Relaxed structures from a DFT study of interstitial Be at the Ga core of the 30° Shockley partial in GaAs (F-43m)

They can include metastable forms and reference structures, such as a clean host or a free molecule. Learned potentials proposed many of the starting structures, and made any amorphous part.

The defect in the dipole's cell (As288BeGa288), relaxed in r2SCAN:
577
Lattice="21.4436 -19.6645 0.9696 20.3312 19.6645 -0.8532 0 0 16.0337" pbc="T T T"
As 12.49 9.412 -0.374
Ga 28.723 10.218 -0.29
As 17.193 6.14 -0.195
As 24.151 6.121 -0.16
Ga 19.514 6.947 -0.162
Ga 26.458 6.932 -0.212
As 19.485 9.401 -0.175
As 26.426 9.384 -0.215
Ga 14.821 10.232 -0.247
Ga 21.803 10.209 -0.166
As 14.845 12.699 -0.231
Ga 24.113 13.477 -0.155
As 21.802 12.664 -0.13
Ga 17.179 13.509 -0.137
As 24.135 15.931 -0.078
Ga 15.213 0.416 0.047
As 17.236 15.967 -0.036
Ga 19.572 16.79 -0.022
As 12.969 -0.456 0.138
Ga 26.852 -2.865 0.223
As 33.195 -0.527 0.178
Ga 12.985 -2.918 0.285
As 31.526 -3.704 0.366
Ga 10.729 -6.309 0.469
Ga 31.565 -6.153 0.477
As 10.756 -3.899 0.474
As 8.391 -7.013 0.593
Ga 6.099 -2.903 0.717
Ga 33.847 -2.883 0.658
As 6.141 -0.428 0.858
Ga 3.904 0.443 0.966
As 41.194 -0.412 1.113
Ga 38.9 0.432 1.239
As 4.222 2.885 1.206
Ga 6.582 3.687 1.266
As 6.637 6.144 1.365
Ga 34.528 3.698 1.582
As 34.535 6.154 1.55
Ga 8.982 6.932 1.551
Ga 11.33 10.261 1.606
As 11.428 2.811 1.678
As 32.206 2.965 1.674
As 13.688 6.135 1.71
Ga 29.912 6.986 1.667
As 29.892 9.427 1.69
As 9.584 -0.623 1.761
Ga 13.743 3.678 1.79
Ga 27.68 3.672 1.842
As 27.624 6.129 1.784
Ga 22.991 6.937 1.844
Ga 16.014 6.956 1.793
As 15.997 9.416 1.766
As 22.96 9.389 1.834
Ga 18.323 10.224 1.826
Ga 25.27 10.2 1.798
As 25.261 12.651 1.83
As 18.431 2.86 1.9
As 25.382 2.853 1.901
Ga 20.744 3.674 1.91
As 20.678 6.126 1.851
As 18.335 12.681 1.863
Ga 20.657 13.494 1.884
As 23.219 -0.42 2.039
As 29.974 -0.434 1.967
Ga 34.661 -0.046 1.972
Ga 25.522 0.4 2
As 20.706 15.949 1.97
Ga 23.023 16.777 1.954
As 16.275 -0.414 2.107
Ga 11.766 0.397 2.071
Ga 18.572 0.411 2.061
As 18.727 -16.768 2.234
Ga 21.04 -15.953 2.185
As 21.037 -3.685 2.183
Ga 16.405 -2.867 2.212
Ga 23.349 -2.871 2.183
As 21.106 -13.498 2.256
Ga 16.498 -12.675 2.321
Ga 23.425 -12.684 2.262
As 16.499 -10.223 2.337
As 23.444 -10.228 2.287
Ga 18.807 -9.407 2.291
Ga 25.767 -9.419 2.328
As 18.784 -6.954 2.271
As 25.754 -6.962 2.3
Ga 21.095 -6.138 2.252
As 14.114 -3.705 2.304
As 28.032 -3.69 2.276
Ga 30.356 -2.849 2.323
Ga 14.153 -6.16 2.35
Ga 28.078 -6.146 2.369
Ga 9.555 -3.012 2.405
Ga 32.098 0.616 2.371
As 30.448 -10.256 2.474
Ga 11.877 -9.447 2.466
As 11.86 -7.003 2.494
As 32.785 -6.924 2.516
Ga 7.233 -6.204 2.611
Ga 35.109 -6.055 2.695
As 7.25 -3.759 2.667
As 35.144 -3.547 2.73
Ga 7.497 0.414 2.744
Ga 37.533 -2.791 2.933
As 2.836 -0.423 2.974
Ga 0.553 0.425 3.039
As 37.75 -0.352 3.233
As 7.798 2.828 3.258
As 35.682 2.851 3.549
Ga 10.171 3.589 3.604
As 10.165 6.075 3.587
Ga 33.386 6.981 3.564
As 12.494 9.415 3.635
Be 35.804 0.612 3.679
Ga 31.088 3.831 3.68
As 31.056 6.247 3.672
Ga 12.494 6.938 3.688
Ga 28.737 10.218 3.714
Ga 14.816 10.262 3.742
As 14.826 12.74 3.749
As 14.926 2.857 3.837
As 28.84 2.858 3.837
As 17.188 6.132 3.811
As 24.158 6.124 3.845
Ga 19.51 6.945 3.847
Ga 26.465 6.945 3.792
As 19.487 9.4 3.831
As 26.431 9.396 3.791
Ga 21.806 10.213 3.841
As 21.916 2.855 3.924
Ga 17.251 3.677 3.884
Ga 24.219 3.67 3.9
As 21.814 12.67 3.875
Ga 17.169 13.52 3.86
Ga 24.129 13.487 3.851
As 24.18 15.946 3.925
Ga 22.058 0.404 4.032
Ga 28.896 0.381 4.003
As 17.22 15.975 3.952
Ga 19.56 16.784 3.989
As 19.764 -0.416 4.055
As 26.615 -0.425 4.06
Ga 15.055 0.412 4.081
As 22.188 -16.777 4.18
Ga 24.515 -15.95 4.186
As 17.573 -3.689 4.212
As 24.52 -3.692 4.213
Ga 19.874 -2.868 4.178
Ga 26.837 -2.87 4.245
As 12.731 -0.435 4.194
Ga 17.598 -15.92 4.267
As 17.656 -13.473 4.312
As 24.586 -13.495 4.269
Ga 19.962 -12.667 4.271
Ga 26.918 -12.683 4.328
As 19.968 -10.214 4.294
As 26.951 -10.22 4.345
Ga 22.283 -9.404 4.288
As 15.324 -6.965 4.339
As 22.261 -6.951 4.267
Ga 17.627 -6.142 4.277
Ga 24.579 -6.144 4.289
Ga 12.938 -2.885 4.296
As 13.049 -10.247 4.437
Ga 15.347 -9.414 4.352
Ga 29.286 -9.401 4.45
As 29.3 -6.926 4.396
As 31.678 -3.561 4.387
Ga 10.669 -6.145 4.485
Ga 31.631 -6.049 4.485
As 10.635 -3.664 4.498
As 8.383 -6.997 4.6
Ga 6.169 -2.903 4.719
Ga 34.069 -2.758 4.813
As 6.421 -0.439 4.815
Ga 4.096 0.418 4.937
Ga 32.345 0.626 4.89
As 34.511 -0.356 5.239
As 41.202 -0.424 5.15
Ga 38.927 0.418 5.23
As 4.253 2.875 5.203
Ga 6.599 3.678 5.259
As 6.649 6.14 5.362
Ga 34.541 3.783 5.503
As 32.255 2.971 5.616
As 34.536 6.216 5.561
Ga 8.988 6.934 5.551
Ga 11.327 10.265 5.61
As 11.385 2.787 5.709
As 13.676 6.118 5.722
Ga 29.906 6.997 5.701
As 29.89 9.435 5.708
Ga 13.723 3.654 5.807
Ga 27.668 3.683 5.823
As 27.617 6.137 5.792
Ga 22.993 6.936 5.848
Ga 16.005 6.953 5.793
As 15.989 9.417 5.758
As 22.958 9.388 5.841
Ga 18.319 10.221 5.828
Ga 25.268 10.195 5.807
As 25.255 12.645 5.844
As 30.275 -0.346 5.936
As 18.436 2.861 5.905
As 25.372 2.855 5.912
Ga 20.747 3.674 5.917
As 20.68 6.127 5.857
As 18.334 12.678 5.856
Ga 20.659 13.49 5.887
Ga 23.034 16.78 5.948
Ga 18.591 0.411 6.032
Ga 25.469 0.402 6.045
As 20.716 15.944 5.967
As 16.3 -0.42 6.053
As 23.181 -0.422 6.069
As 18.743 -16.776 6.241
Ga 21.047 -15.946 6.201
As 21.033 -3.684 6.199
Ga 16.407 -2.872 6.204
Ga 23.343 -2.871 6.197
As 21.111 -13.491 6.267
Ga 16.508 -12.653 6.33
Ga 23.428 -12.671 6.273
As 23.453 -10.216 6.295
Ga 18.812 -9.398 6.304
Ga 25.778 -9.403 6.337
As 18.784 -6.947 6.286
As 25.774 -6.944 6.306
Ga 14.158 -6.162 6.344
Ga 21.094 -6.136 6.266
As 14.116 -3.71 6.281
As 28.073 -3.656 6.275
Ga 30.401 -2.783 6.301
Ga 11.624 0.385 6.269
As 16.503 -10.207 6.353
Ga 11.876 -9.448 6.44
As 11.863 -7.006 6.434
Ga 28.103 -6.118 6.372
As 30.451 -10.254 6.479
As 32.79 -6.923 6.527
Ga 7.227 -6.217 6.63
Ga 9.521 -3.01 6.623
Ga 35.127 -6.12 6.741
As 7.223 -3.776 6.713
As 35.182 -3.661 6.828
As 2.898 -0.42 6.921
Ga 7.351 0.434 6.948
Ga 37.536 -2.85 6.95
Ga 0.617 0.425 7.006
As 37.724 -0.397 7.217
As 9.516 -0.616 7.255
Ga 35.413 0.449 7.345
As 7.759 2.853 7.287
As 35.611 2.91 7.501
Ga 10.148 3.605 7.626
As 10.154 6.084 7.598
Ga 33.37 7.006 7.576
As 12.492 9.411 7.64
Ga 31.094 3.717 7.654
As 31.074 6.173 7.668
Ga 12.487 6.937 7.696
Ga 28.724 10.217 7.726
As 14.947 2.854 7.843
As 28.818 2.883 7.829
As 17.192 6.141 7.813
Ga 26.457 6.935 7.805
As 19.484 9.402 7.837
As 26.425 9.386 7.802
Ga 14.827 10.223 7.758
Ga 21.802 10.209 7.85
As 14.854 12.683 7.772
Ga 29.004 0.44 7.896
As 21.91 2.855 7.936
Ga 17.259 3.689 7.885
Ga 24.216 3.672 7.911
As 24.149 6.123 7.857
Ga 19.513 6.948 7.853
As 21.801 12.663 7.886
Ga 17.186 13.494 7.868
Ga 24.112 13.476 7.862
As 24.135 15.93 7.94
As 26.7 -0.409 8.019
As 17.256 15.948 7.957
Ga 19.587 16.781 7.993
As 19.717 -0.412 8.075
Ga 15.214 0.415 8.062
Ga 22.017 0.402 8.055
As 22.208 -16.779 8.183
Ga 24.531 -15.952 8.187
As 17.555 -3.683 8.224
As 24.537 -3.683 8.216
Ga 19.859 -2.864 8.188
Ga 26.857 -2.857 8.24
As 12.97 -0.457 8.154
Ga 17.591 -15.955 8.258
As 17.643 -13.496 8.318
As 24.593 -13.497 8.269
Ga 19.953 -12.677 8.279
Ga 26.925 -12.693 8.331
As 19.969 -10.222 8.302
Ga 22.284 -9.406 8.297
As 22.269 -6.951 8.274
Ga 17.614 -6.136 8.288
Ga 24.589 -6.137 8.293
Ga 12.985 -2.919 8.301
As 26.952 -10.229 8.351
Ga 15.335 -9.406 8.364
As 15.308 -6.955 8.352
As 29.292 -6.935 8.405
As 31.64 -3.586 8.39
As 13.025 -10.212 8.451
Ga 29.283 -9.409 8.457
Ga 10.728 -6.309 8.485
Ga 31.62 -6.067 8.493
As 10.756 -3.9 8.491
As 8.391 -7.013 8.609
Ga 6.099 -2.904 8.736
Ga 33.999 -2.802 8.828
As 6.147 -0.43 8.882
Ga 3.911 0.442 8.994
As 41.247 -0.423 9.119
Ga 38.962 0.413 9.182
As 4.225 2.885 9.227
As 34.144 -0.364 9.264
Ga 6.584 3.686 9.285
As 6.637 6.143 9.383
Ga 34.498 3.757 9.529
As 34.527 6.197 9.558
Ga 8.981 6.929 9.567
Ga 11.325 10.251 9.618
As 11.427 2.808 9.694
As 32.195 3.001 9.678
As 13.688 6.131 9.725
Ga 29.912 6.986 9.682
As 29.892 9.427 9.707
As 9.586 -0.625 9.782
Ga 13.742 3.675 9.805
As 27.623 6.131 9.8
Ga 16.016 6.948 9.805
As 15.999 9.402 9.776
Ga 18.323 10.217 9.842
Ga 25.27 10.199 9.816
As 25.261 12.651 9.848
As 18.43 2.864 9.917
As 25.382 2.855 9.917
Ga 20.743 3.676 9.928
Ga 27.681 3.675 9.858
As 20.676 6.129 9.868
Ga 22.991 6.938 9.862
As 22.958 9.39 9.851
As 18.335 12.673 9.878
Ga 20.656 13.489 9.903
As 30.037 -0.412 9.953
Ga 25.517 0.402 10.012
As 20.707 15.944 9.992
Ga 23.023 16.773 9.975
As 16.274 -0.413 10.125
As 23.215 -0.419 10.053
Ga 11.768 0.395 10.088
Ga 18.571 0.414 10.079
As 18.741 -16.787 10.236
Ga 21.05 -15.956 10.2
As 21.036 -3.684 10.199
Ga 16.405 -2.866 10.23
Ga 23.347 -2.87 10.196
As 21.109 -13.501 10.271
Ga 16.5 -12.667 10.333
Ga 23.428 -12.684 10.278
As 23.448 -10.227 10.303
Ga 18.809 -9.404 10.307
Ga 25.772 -9.415 10.343
As 18.785 -6.951 10.288
As 25.762 -6.958 10.314
Ga 21.095 -6.137 10.268
As 14.113 -3.703 10.322
As 28.046 -3.68 10.286
Ga 30.368 -2.825 10.316
As 16.501 -10.217 10.354
Ga 14.153 -6.157 10.369
Ga 28.087 -6.136 10.381
Ga 9.556 -3.014 10.424
Ga 32.161 0.661 10.365
As 30.447 -10.26 10.49
Ga 11.874 -9.441 10.489
As 11.859 -6.999 10.514
As 32.789 -6.938 10.532
Ga 7.233 -6.206 10.629
Ga 35.133 -6.156 10.736
As 7.25 -3.761 10.685
As 35.195 -3.702 10.799
Ga 7.499 0.411 10.767
Ga 37.547 -2.889 10.937
As 2.831 -0.426 10.999
Ga 0.546 0.42 11.066
As 37.808 -0.438 11.158
Ga 35.536 0.377 11.164
As 7.798 2.824 11.277
As 35.623 2.856 11.479
Ga 10.17 3.584 11.621
As 10.163 6.068 11.603
Ga 33.381 6.983 11.585
As 12.491 9.398 11.648
Ga 31.086 3.837 11.698
As 31.052 6.253 11.693
Ga 12.491 6.927 11.703
Ga 28.738 10.216 11.732
As 28.842 2.854 11.849
As 17.186 6.133 11.831
Ga 26.466 6.944 11.811
As 26.432 9.395 11.809
Ga 14.824 10.212 11.768
As 14.844 12.669 11.783
As 14.925 2.857 11.855
As 21.917 2.856 11.941
Ga 17.251 3.678 11.902
Ga 24.221 3.67 11.917
As 24.159 6.124 11.863
Ga 19.509 6.945 11.866
As 19.485 9.4 11.851
Ga 21.804 10.212 11.86
As 21.813 12.669 11.896
Ga 17.172 13.488 11.885
Ga 24.128 13.486 11.87
As 24.179 15.945 11.947
Ga 22.058 0.405 12.049
Ga 28.905 0.372 11.98
As 17.223 15.944 11.982
Ga 19.555 16.775 12.01
As 19.763 -0.414 12.072
As 26.618 -0.426 12.06
Ga 15.055 0.413 12.099
As 22.185 -16.784 12.2
Ga 24.514 -15.955 12.206
As 17.573 -3.689 12.23
As 24.517 -3.695 12.223
Ga 19.874 -2.867 12.195
Ga 26.832 -2.871 12.25
As 12.732 -0.435 12.212
Ga 17.583 -15.964 12.254
As 17.64 -13.505 12.32
As 24.582 -13.5 12.286
Ga 19.949 -12.684 12.283
Ga 26.914 -12.689 12.346
As 19.961 -10.228 12.308
Ga 22.276 -9.413 12.303
As 22.257 -6.958 12.281
Ga 17.627 -6.142 12.294
Ga 24.576 -6.148 12.301
Ga 12.938 -2.885 12.315
As 26.945 -10.228 12.361
Ga 15.347 -9.414 12.37
As 15.324 -6.965 12.357
As 29.289 -6.941 12.41
As 31.648 -3.595 12.392
As 13.049 -10.245 12.459
Ga 29.279 -9.414 12.466
Ga 10.67 -6.146 12.506
Ga 31.62 -6.078 12.497
As 10.636 -3.666 12.517
As 8.383 -6.999 12.618
Ga 6.168 -2.905 12.738
Ga 34.037 -2.87 12.797
As 6.414 -0.44 12.836
Ga 32.251 0.635 12.838
Ga 4.086 0.413 12.961
As 34.402 -0.449 13.144
As 41.136 -0.424 13.157
Ga 38.842 0.41 13.242
As 4.249 2.869 13.223
Ga 6.596 3.672 13.277
As 6.643 6.132 13.379
Ga 34.513 3.734 13.517
As 32.231 2.953 13.645
As 34.538 6.177 13.567
Ga 8.983 6.922 13.566
Ga 11.32 10.242 13.622
As 11.385 2.786 13.727
As 13.675 6.117 13.741
Ga 29.907 6.996 13.725
As 29.891 9.433 13.73
Ga 13.722 3.653 13.825
Ga 27.676 3.678 13.838
As 27.619 6.133 13.81
Ga 16.006 6.945 13.82
As 15.991 9.405 13.793
Ga 25.268 10.194 13.825
As 30.24 -0.372 13.94
As 18.436 2.861 13.924
As 25.378 2.853 13.928
Ga 20.748 3.674 13.934
As 20.679 6.126 13.875
Ga 22.993 6.935 13.866
As 22.958 9.387 13.859
Ga 18.319 10.218 13.853
As 25.255 12.644 13.862
As 18.334 12.676 13.889
Ga 20.657 13.491 13.908
As 20.711 15.947 13.991
Ga 23.028 16.782 13.967
As 16.301 -0.42 14.071
As 23.188 -0.423 14.082
Ga 18.592 0.411 14.05
Ga 25.478 0.399 14.052
As 18.71 -16.792 14.25
Ga 21.028 -15.961 14.213
As 21.033 -3.687 14.215
Ga 16.407 -2.872 14.222
Ga 23.344 -2.874 14.211
As 21.096 -13.505 14.282
Ga 16.504 -12.672 14.34
Ga 23.415 -12.682 14.288
As 23.441 -10.227 14.311
Ga 18.808 -9.407 14.319
As 18.782 -6.954 14.302
As 25.759 -6.957 14.32
Ga 21.092 -6.14 14.281
As 14.116 -3.71 14.299
As 28.047 -3.674 14.282
Ga 30.37 -2.814 14.309
Ga 11.625 0.385 14.285
As 16.5 -10.221 14.366
Ga 25.767 -9.416 14.352
Ga 14.158 -6.164 14.362
Ga 28.085 -6.136 14.382
As 30.442 -10.27 14.496
Ga 11.878 -9.454 14.464
As 11.864 -7.01 14.455
As 32.773 -6.953 14.542
Ga 7.227 -6.218 14.648
Ga 9.522 -3.011 14.64
Ga 35.119 -6.18 14.747
As 7.224 -3.778 14.73
As 35.169 -3.732 14.809
As 2.859 -0.415 14.936
Ga 37.514 -2.889 14.971
Ga 0.564 0.42 15.024
Ga 7.351 0.433 14.963
Ga 35.39 0.417 15.213
As 9.517 -0.617 15.269
As 37.686 -0.433 15.264
As 7.759 2.853 15.304
As 35.592 2.867 15.525
Ga 10.148 3.605 15.644
As 10.154 6.084 15.615
Ga 33.382 6.972 15.597
Ga 31.102 3.712 15.688
As 31.076 6.167 15.692
Ga 12.487 6.938 15.715
Ga 28.999 0.434 15.906
As 14.947 2.855 15.861
As 28.823 2.879 15.851
Ga 17.259 3.688 15.906
Ga 24.218 3.668 15.926
As 26.698 -0.415 16.036
As 21.912 2.852 15.952
As 19.721 -0.414 16.091
Ga 22.024 0.4 16.071
As 22.188 -16.785 16.199
Ga 24.517 -15.961 16.202
As 17.556 -3.686 16.24
As 24.532 -3.688 16.233
Ga 19.86 -2.866 16.205
Ga 17.575 -15.973 16.279
As 17.631 -13.511 16.334
As 24.58 -13.508 16.285
Ga 19.943 -12.688 16.297
Ga 26.912 -12.709 16.347
As 19.962 -10.23 16.318
Ga 22.278 -9.412 16.314
As 22.263 -6.957 16.29
Ga 17.614 -6.14 16.304
Ga 24.583 -6.143 16.311
As 26.932 -10.25 16.368
Ga 15.335 -9.415 16.379
As 15.309 -6.962 16.368
As 29.245 -6.983 16.419
As 13.031 -10.238 16.468
Ga 29.26 -9.444 16.473
